In-Ga-Zn oxide (amorphous, 1:3:6 metal atomic ratio), O atom (bonded to 1 Ga and 3 Zn; 3.88 Å from the defect) at interstitial H (charge -1; as a hydroxyl; nearest metals Zn at 2.3 Å, Zn at 2.4 Å, Ga at 2.4 Å, Zn at 2.7 Å and Zn at 2.9 Å) by LAK on r2SCAN geometries (remark: such values missed their lab check; a learned potential made the glass; metals trap two of the electrons, and in HSE06 such forms are almost never as stable as charge +1; the sign means little, as η is near 1) => ¹⁷O quadrupolar coupling constant C_Q -2.51 MHz
monoclinic HfO<sub>2</sub> (P21/c) alloyed with Si and Sn at 3.12% and 3.12% of the metal sites, respectively, no applied stress, one SQS realization with cell contents Hf<sub>30</sub>SiSnO<sub>64</sub> by r2SCAN => one third of the trace of the static dielectric tensor at fixed strain 17.5, lowest principal clamped static permittivity ε^S 14.6, second-largest principal static permittivity at constant strain 17.7, largest principal static relative permittivity ε^S 20.2
single Fe atom on freestanding 1T-ZrS<sub>2</sub> monolayer with one S vacancy in the top S layer, as adsorbed, incident from above, supercell with 47 atoms in the sheet by HSE06+rVV10 on r2SCAN+rVV10 geometries => E<sub>HOMO</sub> vs. vacuum level on the side with the atom -5.27 eV, E<sub>LUMO</sub> − E<sub>vac</sub> (atom side) -4.97 eV
transition state in the aqueous cleavage of the Si-N bond of Si(OH)3-NHSiH3 (a cluster model of silicon nitride) by water (helped by F⁻), 3 further explicit waters, etchant at 1 mol/L, direct path with no adduct; at this point: Si-O forms, Si-N breaks and H transfer by ωB97M-V/SMD//B3LYP-D4 => Si(central)–N(leaving) Wiberg index 0.20, intrinsic atomic orbital (IAO) charge on the Si center 1.84 e, IAO-derived partial atomic charge on the N being displaced -0.97 e, bond order (Wiberg) of the nascent Si–O bond 0.54
germanium-doped GaAs (F-43m) with a dopant concentration of 6.9×10²⁰ atoms/cm³ (3.12% of the gallium replaced), periodic dopants in the neutral charge state, lattice vectors of the r2SCAN-relaxed undoped host by r2SCAN (remark: the same calculation in HSE06 missed its lab check) => spin-orbit-induced relative change in m*<sub>opt</sub> of the undoped host at equivalent rigid-band electron doping 0.0 %
oxygen vacancy (V_O) close to the interface between amorphous SiO<sub>2</sub> and amorphous InGaZnO<sub>4</sub>, z = 3.2 Å into a-SiO<sub>2</sub> (z = 0 at interface 1), bonding neighbors: 2 Si by r2SCAN (remark: one site in one model; a metastable level in HSE06; the same calculation in HSE06 missed its lab check) => E<sub>t</sub> − E<sub>v</sub> (+1/0), a-InGaZnO<sub>4</sub> 0.30 eV
NiSiY (space group No. 62), r2SCAN-relaxed structure, b < a < c by HSE06 => ballistic conductance per unit area across the (111) plane 0.550 ×10¹⁵ S/m²
Rh<sub>3</sub>V (space group No. 221) by r2SCAN+SOC (remark: not checked against measurements) => Fermi surface area (both spin channels included) 32.7 Å⁻², mean Fermi velocity v<sub>F</sub> 6.00 ×10⁵ m/s, density of states at the Fermi level 0.516 states/(eV atom)
one W atom on free-standing monolayer graphene with a single C vacancy at 6% biaxial stretching, at its adsorption site by r2SCAN+rVV10 (remark: this method missed its lab check) => distance from the sheet's mid-plane 1.00 Å
In-Ga-Zn oxide (amorphous, 3:1:1 metal atomic ratio), O atom (neighbours Ga at 1.83 Å (which has 4 O), Ga at 1.89 Å (5 O), Zn at 1.97 Å (5 O)), quenched, defect-free, sample ID 4, 1 eV broadening applied, energy calibrant: measured ZnO peak by r2SCAN with a full core hole (remark: such values missed their lab check; a learned potential made the glass) => photon energy at which the O K-edge absorption cross section first reaches 0.25 Mb 532.84 eV, spectral centroid E<sub>c</sub> of the oxygen K-edge absorption in the range 528 to 548 eV 538.66 eV, 1st peak energy in O K-XANES (of 2 peaks) 535.9 eV, O K-edge photoabsorption peak location (no. 2 of 2) 537.6 eV
electron-induced cleavage of a free Ge(OH)<sub>3</sub> molecule into neutral Ge(OH)<sub>2</sub>, the OH⁺ fragment ion and 2 outgoing electrons by r2SCAN-D4//ωB97X-D3(BJ) (remark: not checked against measurements) => 0 K thermochemical limit for the reaction 15.16 eV
clean TiN(100), reaction Ru(EtCp)(dmpd) → Ru(dmpd)* + EtCp* (Ru(EtCp)(dmpd) = (2,4-dimethylpentadienyl)(ethylcyclopentadienyl)ruthenium) at a full inhibitor layer of aniline (bound by aniline → C6H6N* + ½ H2; 4.5 per nm²), 1.78 nm² supercell, gas pressure 10 Pa by transition-state theory on rev-vdW-DF2//r2SCAN+rVV10 (remark: not checked against measurements; a structure isn't fully relaxed; a surface atom is drawn up, over an unknown barrier; from a constrained structure, not a true saddle; its electronic state is in doubt; with estimated vibrations) => activation energy of the reaction from the adsorbed state, from the local Arrhenius slope at 250 °C 5.65 eV, decadic logarithm of the rate coefficient in s⁻¹ for reaction out of the adsorbed state at 250 °C -40.5, log10 γ (γ = reaction probability per collision) at 250 °C -55.9
amorphous RuO<sub>2</sub> film on Ru(0001) bearing 3.8 OH/nm² (model of the native oxide on Ru), reaction BuPO3H2 → O2P(OH)Bu* + H* (by O-H scission; BuPO3H2 = butylphosphonic acid), 1.57 nm² supercell, gas pressure 10 Pa by transition-state theory on r2SCAN+rVV10 (remark: this method missed its lab check on sticking probabilities; a lower path may exist; a lower, reacted state exists; a structure isn't fully relaxed; one patch of a glass that a learned potential made) => log10 of the forward prefactor in s⁻¹ at 250 °C, with the adsorbed state as the initial state 12.6, decadic logarithm of the rate coefficient in s⁻¹ for reaction out of the adsorbed state at 250 °C 10.4
α-SiO<sub>2</sub>(0001) (quartz) with 9.7 geminal Si–OH groups per nm², surface Si atom (bonded to 3 O, and to C of the adsorbate; 1.0 Å below the adsorbate-free surface's top heavy atom) beside reacted CH2 (turned into CH3O (with OH from the slab, on Si)), surface concentration Γ = 0.70 nm⁻² by PBEsol ΔSCF on r2SCAN+rVV10 geometries (remark: its lab check passed, but had no case like this; other products may be lower) => silicon 2p3/2 ionisation energy referred to the adsorbate-free surface's vacuum level after calibration against a single measured line 107.87 eV, XPS chemical shift of Si 2p3/2 from the substrate component -0.57 eV
gas-phase dissociative electron attachment e⁻ + BMe2(OCH2CF3) → BMe(OCH2CF3)⁻ + CH3 by B2GP-PLYP-D3(BJ)//ωB97X-D3(BJ) (remark: not checked against measurements) => 0 K thermochemical limit for the reaction 3.88 eV
a-InGaZnO<sub>4</sub> at a low density of 4.75 g/cm³, O atom (bonded to 1 In, 1 Ga and 1 Zn; 3.40 Å from the defect) at an O vacancy (charge +2; the missing O was bonded to 1 In and 2 Ga; nearest metals In at 2.5 Å, Ga at 2.6 Å, Ga at 2.8 Å, Zn at 3.3 Å and Zn at 3.3 Å) by LAK on r2SCAN geometries (remark: such values missed their lab check; a learned potential made the glass) => ¹⁷O quadrupolar coupling constant C_Q 5.86 MHz